Simulation summary

Within r2SCAN, MgSn(CO₃)₂ (space group R-3) is found to have a second-order elastic constant C11 of 192 GPa, a second-order elastic constant C12 of 70.7 GPa, a second-order elastic constant C13 of 66.2 GPa, a second-order elastic constant C33 of 94.8 GPa, a second-order elastic constant C44 of 31.5 GPa and a second-order elastic constant C14 of 15.5 GPa.

Pd₄B (space group I4₁/amd) was studied in r2SCAN, where its ρλ along the worst axis equals 12.8 ×10⁻¹⁶ Ω m².